Calculated properties

PET-OMat-S (machine-learned potential) predicts that In2AlGaSb4 (space group R3m, no. 160) (1/1 SL) has a cell volume per atom of 33.3 Å3/atom.
DFT (PBEsol) predicts that BaSrHfZrO6 (space group P4mm, no. 99) (1/1 SL) has a cell volume per atom of 14.3 Å3/atom.